Computed values

1. Cs2Rb2RhO4 (No. 12): r2SCAN m*_DOS (electrons) 6.9 mₑ, electron effective density of states (Nc) at 300 K 4.5e+20 per cm³, spacing of the two lowest conduction bands in the spin channel of the CBM 0.00 eV, valence-band hole effective mass 20 mₑ, effective hole mass for density of states calculations 12 mₑ, effective DOS Nv (T = 300 K) 1e+21 per cm³
2. Ag2NiFeF7 (Imma): r2SCAN+U m*_DOS (electrons) 8.9 mₑ, electron effective density of states (Nc) at 300 K 6.7e+20 per cm³, spacing of the two lowest conduction bands in the spin channel of the CBM 0.02 eV, separation between Ec↑ and Ec↓ 0.91 eV, valence-band hole effective mass 8.7 mₑ, effective hole mass for density of states calculations 6.8 mₑ
3. C20H14F2N2 (No. 14): r2SCAN+rVV10 m*_DOS (electrons) 4.5 mₑ, electron effective density of states (Nc) at 300 K 2.4e+20 per cm³, splitting between the lowest and second-lowest conduction bands 0.00 eV, valence-band hole effective mass 0.72 mₑ, effective hole mass for density of states calculations 2.6 mₑ, effective DOS Nv (T = 300 K) 1.1e+20 per cm³
4. Sr7Hf(BO3)6 (No. 148): r2SCAN m*_DOS (electrons) 0.69 mₑ, electron effective density of states (Nc) at 300 K 1.4e+19 per cm³, splitting between the lowest and second-lowest conduction bands 0.33 eV, valence-band hole effective mass 8.2 mₑ, effective hole mass for density of states calculations 15 mₑ, effective DOS Nv (T = 300 K) 1.5e+21 per cm³
5. CsLaHgS3 (No. 63): r2SCAN+rVV10 m*_DOS (electrons) 0.38 mₑ, electron effective density of states (Nc) at 300 K 5.9e+18 per cm³, splitting between the lowest and second-lowest conduction bands 0.66 eV, valence-band hole effective mass 2.3 mₑ, effective hole mass for density of states calculations 3.4 mₑ, effective DOS Nv (T = 300 K) 1.5e+20 per cm³
6. Ba3Al2Bi4 (No. 15): r2SCAN+rVV10 m*_DOS (electrons) 0.55 mₑ, electron effective density of states (Nc) at 300 K 1e+19 per cm³, splitting between the lowest and second-lowest conduction bands 0.08 eV, valence-band hole effective mass 0.27 mₑ, effective hole mass for density of states calculations 0.37 mₑ, effective DOS Nv (T = 300 K) 5.7e+18 per cm³
7. KZrSnF7 (No. 53): r2SCAN m*_DOS (electrons) 12 mₑ, electron effective density of states (Nc) at 300 K 1e+21 per cm³, splitting between the lowest and second-lowest conduction bands 0.00 eV, valence-band hole effective mass 5.1 mₑ, effective hole mass for density of states calculations 4.4 mₑ, effective DOS Nv (T = 300 K) 2.3e+20 per cm³
8. C8H12Cl2CuN6 (No. 14): r2SCAN+rVV10 m*_DOS (electrons) 7.3 mₑ, electron effective density of states (Nc) at 300 K 4.9e+20 per cm³, spacing of the two lowest conduction bands in the spin channel of the CBM 0.00 eV, separation between Ec↑ and Ec↓ 2.59 eV, valence-band hole effective mass 20 mₑ, effective hole mass for density of states calculations 9.5 mₑ
9. Rb3Ag2NpBr9 (No. 164): r2SCAN+rVV10 m*_DOS (electrons) 7.8 mₑ, electron effective density of states (Nc) at 300 K 5.5e+20 per cm³, spacing of the two lowest conduction bands in the spin channel of the CBM 0.00 eV, valence-band hole effective mass 2.2 mₑ, effective hole mass for density of states calculations 2.9 mₑ, effective DOS Nv (T = 300 K) 1.3e+20 per cm³
10. Tb3CrSe6 (No. 58): r2SCAN m*_DOS (electrons) 0.26 mₑ, electron effective density of states (Nc) at 300 K 3.4e+18 per cm³, spacing of the two lowest conduction bands in the spin channel of the CBM 0.26 eV, separation between Ec↑ and Ec↓ 0.25 eV, valence-band hole effective mass 0.51 mₑ, effective hole mass for density of states calculations 0.44 mₑ
11. BaHf(PO4)2 (C2/m): r2SCAN m*_DOS (electrons) 1.6 mₑ, electron effective density of states (Nc) at 300 K 5.2e+19 per cm³, splitting between the lowest and second-lowest conduction bands 0.39 eV, valence-band hole effective mass 3.3 mₑ, effective hole mass for density of states calculations 7.5 mₑ, effective DOS Nv (T = 300 K) 5.1e+20 per cm³
12. ZnH4C4O4 (C2/c): r2SCAN m*_DOS (electrons) 7.0 mₑ, electron effective density of states (Nc) at 300 K 4.6e+20 per cm³, splitting between the lowest and second-lowest conduction bands 0.00 eV, valence-band hole effective mass 15 mₑ, effective hole mass for density of states calculations 13 mₑ, effective DOS Nv (T = 300 K) 1.2e+21 per cm³
13. CH14CoN11O7 (I41md): r2SCAN+rVV10 m*_DOS (electrons) 29 mₑ, electron effective density of states (Nc) at 300 K 3.9e+21 per cm³, splitting between the lowest and second-lowest conduction bands 0.00 eV, valence-band hole effective mass 14 mₑ, effective hole mass for density of states calculations 13 mₑ, effective DOS Nv (T = 300 K) 1.2e+21 per cm³
14. Ba2Cu3VS6 (No. 15): r2SCAN m*_DOS (electrons) 5.4 mₑ, electron effective density of states (Nc) at 300 K 3.1e+20 per cm³, splitting between the lowest and second-lowest conduction bands 0.05 eV, valence-band hole effective mass 1.9 mₑ, effective hole mass for density of states calculations 3.3 mₑ, effective DOS Nv (T = 300 K) 1.5e+20 per cm³
15. cobalt(III) phosphate (No. 63): r2SCAN+U m*_DOS (electrons) 9.1 mₑ, electron effective density of states (Nc) at 300 K 6.9e+20 per cm³, spacing of the two lowest conduction bands in the spin channel of the CBM 0.00 eV, valence-band hole effective mass 1.3 mₑ, effective hole mass for density of states calculations 1.3 mₑ, effective DOS Nv (T = 300 K) 3.5e+19 per cm³
16. AuF3 (R-3c): r2SCAN m*_DOS (electrons) 2.6 mₑ, electron effective density of states (Nc) at 300 K 1e+20 per cm³, spacing of the two lowest conduction bands in the spin channel of the CBM 1.75 eV, valence-band hole effective mass 0.29 mₑ, effective hole mass for density of states calculations 3.2 mₑ, effective DOS Nv (T = 300 K) 1.5e+20 per cm³